DFT results

In4CdAs4S in #160 by r²SCAN+rVV10 -> K0 60 GPa